GFN1-xTB (tight binding) run on SiGe in P-3m1, +0.75% equibiaxial strain in (0001) finished: volume = 23.3 Å³ per atom